First-principles data

## wurtzite AlN (P63mc), Hf on Al's site next to Mg on Al's site, charge -1, spin 1/2, about Cs symmetry, nucleus: N with 3 Al at 1.87 to 1.89 Å and 1 Hf at 2.12 Å, 2.12 Å from the atom with the most spin
DD-PBE0 on HSE06 geometries results
quadrupole coupling eQVzz/h of ¹⁴N: 0.61 MHz
net spin on the atom (in its Voronoi cell): 0.051 electrons